Calculated properties

Calculations on platinum gallium iodide (PtGa₂I₈) (space group C2/m) with rev-vdW-DF2 yield an energy of formation of -0.34 eV/atom.
With r2SCAN meta-GGA, we obtain for the Sc-Ni-Be compound ScNiBe (space group Cmcm) an energy of formation of -0.38 eV/atom.
Calculations on L-antimony(III) oxyfluoride with r²SCAN+rVV10 yield an energy of formation of -1.91 eV/atom.
With r2SCAN meta-GGA, we obtain for Sc2AsS (space group P4/mmm) an energy of formation of -1.88 eV/atom.
Calculations on CaMn2F6 (space group C2/m) with r2SCAN meta-GGA yield an energy of formation of -3.31 eV/atom.
Calculations on potassium europium chloride (KEuCl₃) (space group Cmcm) with r²SCAN+rVV10 yield an energy of formation of -2.58 eV/atom.
With r2SCAN meta-GGA, we obtain for AgCo2SeCl3 (space group P-4m2) an energy of formation of -0.65 eV/atom.
Calculations on Rb2AgCrF6 (space group Fm-3m) with r²SCAN+U yield an energy of formation of -2.76 eV/atom.
With GGA-PBE, we obtain for rubidium lithium copper chloride (Rb₂LiCuCl₄) (space group Fddd) an energy of formation of -1.56 eV/atom.
With r²SCAN+U, we obtain for lithium manganese iron oxide (Li₂MnFeO₄) (space group C2/c) an energy of formation of -2.03 eV/atom.
With r²SCAN+U, we obtain for BaGdMo2O6 (space group P-1) an energy of formation of -2.72 eV/atom.
Calculations on scandium niobium carbide (Sc₂NbC₂) (space group P-3m1) with r2SCAN meta-GGA yield an energy of formation of -0.70 eV/atom.
Calculations on dysprosium nickel boride (DyNi₄B) (space group P6/mmm) with GGA-PBE yield an energy of formation of -0.50 eV/atom.
Calculations on the Fe-Be-Ga compound Fe₂BeGa (space group I4/mmm) with r2SCAN meta-GGA yield an energy of formation of -0.10 eV/atom.
With r2SCAN meta-GGA, we obtain for NaCdPb2 (space group P4/mmm) an energy of formation of -0.12 eV/atom.
With r2SCAN meta-GGA, we obtain for Rb2K2OF2 (space group Cmmm) an energy of formation of -2.09 eV/atom.